Within r2SCAN, a neutral vacancy on the In sublattice (VIn) (site 3 of 4) in In2Ga2PAs3 (space group Pm, #6) (calculated in a cell of 32 atoms) is found to have an average outward displacement of the defect's nearest neighbors of -0.194 Å and a maximum atomic displacement in the host lattice of 0.245 Å. Within r2SCAN, a neutral Cr-on-Ga antisite (CrGa) in intermetallic CrPt6Ga (space group P4/mmm, #123) (calculated in a cell of 32 atoms) is found to have an average outward displacement of the defect's nearest neighbors of -0.004 Å and a maximum atomic displacement in the host lattice of 0.016 Å. Within PBEsol, a neutral O vacancy (4-fold site) in CsVS2O8 (space group P-3) (36-atom cell) is found to have an average outward displacement of the defect's nearest neighbors of -0.082 Å and a maximum atomic displacement in the host lattice of 0.082 Å. A neutral vacancy on the Cd sublattice (VCd) (site 6 of 6) in Cd6S2Se3Te (space group P3m1, #156) (calculated in a cell of 48 atoms) was studied in r2SCAN, where its average outward displacement of the defect's nearest neighbors equals -0.113 Å and its maximum atomic displacement in the host lattice equals 0.363 Å. Within r2SCAN, a neutral vacancy on the Au sublattice (VAu) in intermetallic Ca3Pd2Au (space group Cmmm, #65) (calculated in a cell of 24 atoms) is found to have an average outward displacement of the defect's nearest neighbors of -0.007 Å and a maximum atomic displacement in the host lattice of 0.028 Å. Within r2SCAN, a neutral P-on-Ga antisite (PGa) (site 1 of 2) in GaBP2 (space group P3m1, #156) (calculated in a cell of 32 atoms) is found to have an average outward displacement of the defect's nearest neighbors of 0.055 Å and a maximum atomic displacement in the host lattice of 0.166 Å. Within r2SCAN, a neutral vacancy on the Zn sublattice (VZn) (next to 2 La, 1 Rh and 9 Zn) in intermetallic LaRhZn11 (space group P-1, #2) (calculated in a cell of 26 atoms) is found to have an average outward displacement of the defect's nearest neighbors of -0.034 Å and a maximum atomic displacement in the host lattice of 0.232 Å. Within r2SCAN, a neutral vacancy on the Li sublattice (VLi) in lithium strontium tantalum oxide LiSr3TaO6 (space group R-3c, #167) (calculated in a cell of 44 atoms) is found to have an average outward displacement of the defect's nearest neighbors of 0.104 Å and a maximum atomic displacement in the host lattice of 0.159 Å. A neutral vacancy on the Rb sublattice (VRb) in rubidium mercury fluoride RbHg2F5 (space group Immm, #71) (calculated in a cell of 32 atoms) was studied in r2SCAN, where its average outward displacement of the defect's nearest neighbors equals 0.133 Å and its maximum atomic displacement in the host lattice equals 0.152 Å. Within r2SCAN, a neutral vacancy on the P sublattice (VP) (site 5 of 5) in Ba2P7Br (space group P2_1/m, #11) (calculated in a cell of 40 atoms) is found to have an average outward displacement of the defect's nearest neighbors of 0.235 Å and a maximum atomic displacement in the host lattice of 0.275 Å. Within r2SCAN, a neutral Ti-on-Cr antisite (TiCr) in titanium chromium molybdenum carbide Ti2CrMoC4 (space group P-1, #2) (calculated in a cell of 32 atoms) is found to have an average outward displacement of the defect's nearest neighbors of 0.015 Å and a maximum atomic displacement in the host lattice of 0.042 Å. Within r2SCAN, a neutral vacancy on the Zn sublattice (VZn) (site 2 of 4) in Hg2Zn4S5Se (space group P3m1, #156) (calculated in a cell of 36 atoms) is found to have an average outward displacement of the defect's nearest neighbors of -0.144 Å and a maximum atomic displacement in the host lattice of 0.240 Å.